Computed values

Calculations on KLaTi2O6 (space group P4/mmm, No. 123) with r²SCAN yield a heat of formation of -3.40 eV per atom. With r2SCAN+rVV10, we obtain for Pt5Al6 (space group Immm, No. 71) a heat of formation of -0.97 eV per atom. With rev-vdW-DF2, we obtain for RbScTe2 (space group P63/mmc, No. 194) (remark: doubtful: it includes the strain energy of another functional's geometry) a heat of formation of -1.31 eV per atom. With r²SCAN, we obtain for GeSnC (space group Ima2, No. 46) a heat of formation of 0.70 eV per atom.